Calculated properties

| Compound | Case | Method | Remark | Reaction energy (electronic) [eV] | Reaction free energy at 200 °C with each gas at 1 bar [eV] | Reaction free energy at 300 °C with each gas at 1 bar [eV] | Reaction free energy at 400 °C with each gas at 1 bar [eV] |
|---|---|---|---|---|---|---|---|
| the reaction MoHCp(CO)3(g) + 5/2 HCHO(g) → Mo(s) + 5/2 C2H2(g) + 11/2 CO(g) + 3 H2(g) | - | optB88-vdW//rev-vdW-DF2 | this method missed its lab check, putting depositions too far uphill | 8.84 | 2.87 | 1.80 | 0.73 |
| reaction Rh(acac)3(g) + 57/4 O2(g) → Rh(s) + 9 CO2(g) + 6 CO(g) + 21/2 H2O(g) | acac: acetylacetonate | RPBE//rev-vdW-DF2 | this method missed its lab check, putting depositions too far uphill | -52.45 | -59.98 | -61.49 | -63.00 |
| reaction of TaF5 vapor with 5 equiv of AlI3 gas yielding solid tantalum, 5 equiv of AlFI2 gas and 5/2 equiv of I2 gas | - | optB88-vdW//rev-vdW-DF2 | this method missed its lab check, putting depositions too far uphill | 3.83 | 2.70 | 2.47 | 2.25 |
| reaction Ni(CH2CHCH2)Cp(g) + 23 Al(CH3)2Cl(g) → NiAl3(s) + 17/2 AlCp(g) + 23/2 Al(CH3)Cl2(g) + 71/2 H2(g) | - | r2SCAN+rVV10//rev-vdW-DF2 | this method missed its lab check, putting depositions too far uphill | 30.33 | 11.43 | 8.67 | 5.85 |
| the reaction MoF5(g) + 13/4 SiH4(g) → MoSi2(s) + 5/4 SiF4(g) + 13/2 H2(g) | - | rev-vdW-DF2 | this method missed its lab check, putting depositions too far uphill | -7.63 | -9.14 | -9.42 | -9.72 |
| reaction Ir(acac)(CO)2(g) + 15/4 O2(g) → Ir(s) + 3 CO2(g) + 4 CO(g) + 2 H2(g) + 3/2 H2O(g) | acac: acetylacetonate | RPBE//rev-vdW-DF2 | this method missed its lab check, putting depositions too far uphill | -11.15 | -15.48 | -16.26 | -17.05 |
| the reaction 2 Ru(dmbd)(CO)3(g) + 3 SiH4(g) → Ru2Si3(s) + 6 C2H2(g) + 6 CO(g) + 10 H2(g) | dmbd: 2,3-dimethylbutadiene | optB88-vdW//rev-vdW-DF2 | this method missed its lab check, putting depositions too far uphill | 17.52 | 4.51 | 2.19 | -0.14 |
| reaction 5 Al(CH3CH(CH2)CH3)3(g) + 2 Ni(CH2CHCH2)2(g) → Ni2Al3(s) + 2 Al(CH3CH(CH2)CH3)2(CH2CHCH2)(g) + 11 CH3C(CH2)CH3(g) + 2 CH3CCH(g) + 13/2 H2(g) | - | RPBE//rev-vdW-DF2 | this method missed its lab check, putting depositions too far uphill | 3.89 | -8.13 | -10.26 | -12.39 |
| reaction NbBr5(g) + 13/12 Si3H8(g) → NbSi2(s) + 5/4 SiBr4(g) + 13/3 H2(g), per NbBr5 consumed | - | rev-vdW-DF2 | this method missed its lab check, putting depositions too far uphill | -2.29 | -3.96 | -4.27 | -4.58 |
| reaction Sc(N(CH3)2)3(g) + 3/2 [AlI3]2(g) + 3 H2(g) → Al3Sc(s) + 3 HCN(g) + 3 CH4(g) + 9 HI(g) | - | RPBE//rev-vdW-DF2 | this method missed its lab check, putting depositions too far uphill | 10.91 | 3.47 | 2.14 | 0.81 |
| the reaction NiCp2(g) + 3 SiH2I2(g) → NiSi2(s) + SiI2(g) + 5 C2H2(g) + 2 H2(g) + 2 HI(g) + 2 I(g) | - | r2SCAN+rVV10//rev-vdW-DF2 | this method missed its lab check, putting depositions too far uphill | 15.63 | 9.75 | 8.65 | 7.53 |
| reaction of gaseous TiBr4 with 2 Si2H6(g) to give solid TiSi2, 2 SiBr2(g) and 6 H2(g) | - | RPBE//rev-vdW-DF2 | this method missed its lab check, putting depositions too far uphill | 2.69 | -0.31 | -0.87 | -1.44 |
| reaction 4/3 RuAl(s) + RuCl4(g) → 4/3 AlCl3(s) + 7/3 Ru(s) | - | rev-vdW-DF2 | this method missed its lab check, putting depositions too far uphill | -5.93 | -4.76 | -4.53 | -4.30 |
| reaction Ru(CH2CHCH2)2(cod)(g) + 39 O3(g) → Ru(s) + 14 CO2(g) + 39 O2(g) + 11 H2O(g) | cod: 1,5-cyclooctadiene | RPBE//rev-vdW-DF2 | this method missed its lab check, putting depositions too far uphill | -138.65 | -155.05 | -158.60 | -162.06 |
| the reaction 3 MoCl4(g) + SiHCl3(g) + 7 H2(g) → Mo3Si(s) + 15 HCl(g) | - | RPBE//rev-vdW-DF2 | this method missed its lab check, putting depositions too far uphill | 2.97 | 0.61 | 0.11 | -0.39 |
| reaction Al(CH3CH(CH2)CH3)3(g) + Ru(EtCp)2(g) → RuAl(s) + 2 cyclo[C(CHCH3)CHCHCHCH](g) + 3/2 CH3CH(CH3)CH3(g) + 3/2 CH3C(CH2)CH3(g) + H2(g) | - | rev-vdW-DF2 | this method missed its lab check, putting depositions too far uphill | 1.15 | -2.27 | -2.90 | -3.53 |